## HgB₃O₅ (P1̄)
r2SCAN+rVV10 results
magnetic moment: 0.00 μ_B/atom

## Cs2Sn2Se2S3 (R3)
r2SCAN+rVV10 results
magnetic moment: 0.00 μ_B/atom

## Na₃InV₂O₈ (C2/m)
DFT-r2SCAN results
magnetic moment: 0.00 μ_B/atom

## LiSnSbSe₃ (P3m1)
r2SCAN+rVV10 results
magnetic moment: 0.00 μ_B/atom

## HfCoB (Pnma)
DFT-PBE results
magnetic moment: 0.00 μ_B/atom

## Fe₇TiO₁₂ (C2/m)
r2SCAN+U results
magnetic moment: 0.70 μ_B/atom

## RbBaBr₃ (Pnma)
DFT-r2SCAN results
magnetic moment: 0.00 μ_B/atom

## HBO2 (Pmn21)
DFT-HSE06 results
magnetic moment: 0.00 μ_B/atom